Calculated properties

Crystal & Case & Theory & Remark & Lower limit of log10 of the uptake rate on Mo(110) over that on SiOCH (400 °C) & Lower limit of log10 of the uptake rate on Mo(110) over that on SiOCH (550 °C) & Upper limit of log10 of the uptake rate on Mo(110) over that on SiOCH (400 °C) & Upper limit of log10 of the uptake rate on Mo(110) over that on SiOCH (550 °C) \\
\hline
adsorbate-free Mo(110) against model SiOCH (methylated a-SiO$_2$, 2.8 Si-bound CH$_3$ and 1.4 OH per square nanometre) & initial uptake of MoCl5 after the inhibitor 3-hexyne (100 Pa; a full layer wherever it stays), precursor at 10 Pa & transition-state theory on optB88-vdW//r²SCAN+rVV10 (no better than guessing on published processes) & r2SCAN+rVV10 missed its lab check on sticking probabilities; first steps on ideal surfaces, not a film's selectivity; one patch of a glass that a learned potential made; the limits are for a further step that takes 1 s or no time; the slab may have a lower form; this approach missed its lab check on selectivity; uptake on Mo(110) is rough & -1.7 & -3.8 & 2.8 & 2.8 \\